Computed values

Within RPBE on r2SCAN geometries, Zn diffusion by exchange with a vacancy in niobium mononitride (NbN) in P-6m2 (on Nb's site, paired with a vacancy of Nb) (remark: not checked against measurements; activation energies built on it missed their lab check) is found to have a migration energy in the (001) plane of 2.28 eV, an upper bound on the migration barrier for three-dimensional diffusion of 3.44 eV and an E_saddle,max (solute hops) − E_min (solute–vacancy pair) of 0.79 eV.

A free-standing [111] nanowire (d = 1.47 nm) of gold (Au) in Fm-3m (69 atoms per repeat, 300 K, current along the wire) was studied in DFT-r2SCAN (remark: not checked against measurements), where its conductivity relative to bulk at the same constant relaxation time equals 0.438.

the reaction Ni(CH2CHCH2)Cp(g) + 2 chd(g) → Ni(s) + 10/3 C6H6(g) + 3 H2(g) (chd: 1,3-cyclohexadiene) was studied in RPBE//rev-vdW-DF2 (remark: this method missed its lab check, putting depositions too far uphill), where its electronic contribution to the reaction energy equals -1.82 eV, its ΔG_rxn (200 °C, each gas at 1 bar) equals -4.10 eV, its ΔG_rxn (300 °C, each gas at 1 bar) equals -4.46 eV and its ΔG_rxn (400 °C, each gas at 1 bar) equals -4.83 eV.

Substitutional Sc on the Zr site next to substitutional Cl on the O site in monoclinic zirconium dioxide in P2_1/c (charge +2, on the O site with 3 Zr at 2.05 to 2.16 Å) was studied in DFT-r2SCAN (remark: such values missed their lab check), where its O 1s binding energy shift relative to defect-free bulk in the initial-state approximation (single atom 3.1 Å from the defect centre) equals 0.50 eV, its O 1s binding energy shift relative to defect-free bulk in the initial-state approximation (single atom 3.2 Å from the defect centre) equals 0.69 eV, its initial-state contribution to the O 1s XPS binding-energy shift from the pristine crystal, averaged over 2 atoms 3.4 Å from the defect centre equals 0.34 eV, its O 1s binding energy shift relative to defect-free bulk in the initial-state approximation (single atom 3.5 Å from the defect centre) equals 0.29 eV, its O 1s binding energy shift relative to defect-free bulk in the initial-state approximation (single atom 4.6 Å from the defect centre) equals 0.50 eV and its O 1s binding energy shift relative to defect-free bulk in the initial-state approximation (single atom 5.0 Å from the defect centre) equals 0.72 eV.

A substitutional Sn impurity next to a substitutional O impurity in carbon (C) in Fd-3m (charge +1, Cs symmetry) was studied in HSE06 at r2SCAN's lattice, where its average O–C bond length over 2 bonds to the defect O equals 1.443 Å.

Within r2SCAN with semicore states, an O atom (bonded to 2 In and 1 Zn at 1.98 to 2.12 Å) in In-Ga-Zn oxide (amorphous, 2:1:2 metal atomic ratio) (defect-free, quenched sample 7) (remark: such values missed their lab check; a learned potential made the glass) is found to have a ¹⁷O QCC (C_Q) of 3.42 MHz.

A free-standing 0.64 nm thick (110) film of Nb3Al in Pm-3n (7 atomic layers, both faces Nb-terminated and cut 0.92 Å above the next Al layer, 300 K, current along [001]) was studied in DFT-r2SCAN (remark: not checked against measurements), where its conductance per unit width in the ballistic limit equals 3.80 G₀/nm, its area-normalized ballistic conductance equals 0.457 ×10¹⁵ S/m², its (G_bal/A)/(G_bal/A)_bulk equals 0.474 and its conductivity relative to bulk at the same constant relaxation time equals 0.483.

HCO on iridium(111) with a Me-amd precoverage of 2.5 per nm² (1.61 nm² cell, Me-amd: N,N'-dimethylacetamidinate) was studied in RPBE//rev-vdW-DF2 (remark: the same calculation in rev-vdW-DF2 missed its lab check on clean surfaces), where its ΔE_f (vs. CH4(g), H2O(g), H2(g)) equals 1.83 eV.